DFT results

We ran r2SCAN+rVV10 on clinosafflorite (cobalt diarsenide) (uniaxial strain ε = +0.5% along [010]) and found that its calculated VBM–CBM gap is 0.24 eV. As measured, unstrained CoAs2 (P21/c) has a band gap of 0.35 eV (thermal gap, approximate).

When Ca4SbAs (space group P4/mmm) is calculated with PET-OMat-S (machine-learned potential), the cell volume per atom is 31.2 Å^3/atom.

We ran HSE06 hybrid DFT on rhombohedral zinc silicon diarsenide (space group R3m, rhombohedral) (under an applied pressure of 1.5 GPa) and found that its lowest zone-centre optic mode frequency (negative when imaginary) is 64.69 cm^-1.

When orthorhombic Nb2CaO5 (space group Pmmn, orthorhombic) is calculated with DFT (PBEsol), the lowest zone-centre optic mode frequency (negative when imaginary) is -35.82 cm^-1.

When tetragonal Hg4BeSe5 (space group I-4, tetragonal) (under biaxial strain of +1% in the (001) plane) is calculated with PBE0, the calculated VBM–CBM gap is 1.15 eV.

We ran DFT (PBEsol) on trigonal Al8Sc3Ba (space group P3m1, trigonal) and found that its density of states within about 0.4 eV of the Fermi energy is 0.591 states/eV per atom, its G_VRH is 42.67 GPa, its E_Hill is 106.8 GPa, its elastic stiffness coefficient c11 is 139.4 GPa, its elastic stiffness coefficient c12 is 35.87 GPa and its elastic stiffness coefficient c13 is 53.88 GPa.

We ran HSE06 hybrid DFT on monoclinic Lu2SbTe (space group C2/m, monoclinic) and found that its density of states within about 0.4 eV of the Fermi energy is 0.339 states/eV per atom and its ω_max(Γ) of the simulation cell is 162.4 cm^-1.

We ran CAM-B3LYP on monoclinic GaTlCl2F4 (space group C2/m, monoclinic) and found that its calculated VBM–CBM gap is 5.53 eV.

We ran HSE06 hybrid DFT on ScAl4P3Se3 (space group Pmm2) and found that its calculated direct gap Eg,dir is 1.350 eV.

When orthorhombic Zn2Ta3Zr (space group Fmm2, orthorhombic) is calculated with HSE06 hybrid DFT, the density of states within about 0.2 eV of the Fermi energy is 0.638 states/eV per atom.

We ran r2SCAN meta-GGA on cubic SnIrRhHf (space group F-43m, cubic) and found that its density of states within about 0.2 eV of the Fermi energy is 0.727 states/eV per atom, its mean Fermi speed is 3.736 10⁵ m/s, its ħω_p (directional average) is 4.159 eV and its ρ0λ averaged over transport directions is 11.87 10⁻¹⁶ Ω m².

We ran DFT (PBEsol) on tetragonal AlGa2In2N5 (space group I-4m2, tetragonal) and found that its me* is 0.11 mₑ.

When ZnCAs2 (space group R-3m) is calculated with PBEsol+D3(BJ), the calculated VBM–CBM gap is 0.00 eV.

When orthorhombic BiAg2In (space group Pmmn, orthorhombic) is calculated with SevenNet-0 (machine-learned potential) (remark: doubtful: it relaxed to a cell whose proportions differ from the given one's by over 8%), the cell volume per atom is 24.9 Å^3/atom.

When orthorhombic GaLaOS2 (space group Pca21, orthorhombic) is calculated with r2SCAN meta-GGA, the me* is 1.46 mₑ.

We ran DD-RSH-CAM on NaAgS (space group Cmme) and found that its calculated VBM–CBM gap is 3.88 eV.

When orthorhombic Pt3SiGe (space group Cmcm, orthorhombic) is calculated with LAK, the calculated VBM–CBM gap is 0.00 eV.

When CdHgSeTe (space group R3m) (+3% biaxial strain in the (0001) plane) is calculated with DFT (PBEsol), the energy difference ΔE with respect to the unstrained lattice is 13.10 meV/atom and the mean in-plane stress (negative in compression) is 2.181 GPa.

When InGaAt6 (space group C2) is calculated with mTASK, the calculated VBM–CBM gap is 1.55 eV.

We ran HSE06 hybrid DFT on Be4S3O (space group Amm2) and found that its ρ is 2.415 g/cm3, its nearest-neighbor distance averaged over all atoms is 1.884 Å, its unit-cell parameter a is 3.271 Å, its unit-cell parameter b is 8.103 Å, its cell length c is 7.692 Å and its average nearest-neighbor distance around O (CN = 4) is 1.774 Å.

When Ra2ZnSeO6 (space group Fm-3m) is calculated with HSE06 hybrid DFT, the E_f is -1.63 eV per atom.

We ran r2SCAN meta-GGA on β-plumbic oxide (under biaxial strain of +1% in the (110) plane) and found that its ε⊥ (normal to the (110) plane) is -0.408 %.

When orthorhombic PtCaGeSi2 (space group Fmm2, orthorhombic) is calculated with HISS, the density of states within about 0.4 eV of the Fermi energy is 0.221 states/eV per atom.

We ran M05-2X on monoclinic Zn6Te5S (space group Cm, monoclinic) and found that its calculated VBM–CBM gap is 4.34 eV.